Calculated properties

Ti12AgIn3 in P4/mmm; r2SCAN+SOC; electronic DOS in a window of about ±0.4 eV centered on the Fermi energy 1.250 states/eV per atom
Ir₈Cr in #139; LDA; electronic DOS in a window of about ±0.4 eV centered on the Fermi energy 0.868 states/eV per atom
SnInMg₁₄ in #123, Ga_Mg (site 2 of 5), 1 in 28; HSE06; electronic DOS in a window of about ±0.4 eV centered on the Fermi energy 0.353 states/eV per atom
D022 Pd₃Nb in #139, Li_Pd (site 1 of 2), 16.7% Li; r2SCAN+SOC; electronic DOS in a window of about ±0.4 eV centered on the Fermi energy 0.579 states/eV per atom